First-principles data

Q: What does PBE give for ordered PbSe0.5Te0.5 (Pm) (biaxially strained by -3% in the (010) plane)?
A: The mean in-plane stress (negative in compression) is -2.575 GPa.

Q: What does PBEsol give for Pb2CGe (Cm) (-1% biaxial strain in the (100) plane)?
A: The mean in-plane stress (negative in compression) is -0.853 GPa.

Task: estimate the r2SCAN result for ZnS (P3m1) (-3.6% biaxial strain in the (0001) plane, other dimensions held).
Answer: mean in-plane stress (negative in compression) -7.909 GPa

Task: estimate the PBEsol result for tetragonal hafnium oxide (-3.6% (001) biaxial strain, out-of-plane dimension fixed).
Answer: mean in-plane stress (negative in compression) -27.35 GPa

Q: What does PBEsol give for ordered Ge0.5Si2.5N4 (Pm) (biaxially strained by +2.4% in the (010) plane)?
A: The mean in-plane stress (negative in compression) is 11.86 GPa.

Task: estimate the PBE+D3(BJ) result for CuSbPCl (P3m1) (biaxially strained by -2.25% in the (0001) plane) (remark: doubtful).
Answer: mean in-plane stress (negative in compression) -2.496 GPa

Q: What does PBEsol give for ordered In0.8Al0.2N (C2/m) (+2% (001) biaxial strain, out-of-plane dimension fixed)?
A: The mean in-plane stress (negative in compression) is 7.987 GPa.

Q: What does PBEsol give for ε-Ag3Sn (Pmmn) (-1.2% biaxial strain in the (001) plane)?
A: The mean in-plane stress (negative in compression) is -1.478 GPa.

Task: estimate the PBEsol result for strontium zirconate (SrZrO3) (Pnma) (+2.25% (001) biaxial strain, out-of-plane dimension fixed).
Answer: mean in-plane stress (negative in compression) 7.435 GPa

Q: What does PBE give for alpha-Si3N4 (P31c) (+2.4% biaxial strain in the (0001) plane)?
A: The mean in-plane stress (negative in compression) is 10.84 GPa.

Task: estimate the PBEsol result for cadmium metastannate (CdSnO3) (R32) (+1.6% (11-20) biaxial strain, out-of-plane dimension fixed).
Answer: mean in-plane stress (negative in compression) 4.810 GPa

Task: estimate the PBE+D3(BJ) result for Al4B4N4As3P (P-6m2) (biaxially strained by +4.5% in the (0001) plane).
Answer: mean in-plane stress (negative in compression) 20.23 GPa